Computed values

Ti₂Ru₈Zn₃InGa₂ (I4/mmm); PET-OMat-S (machine-learned potential); ΔE_f: -0.19 eV per atom
GaVS₄ (Pnc2); DFT-PBEsol; bulk modulus B_0: 89 GPa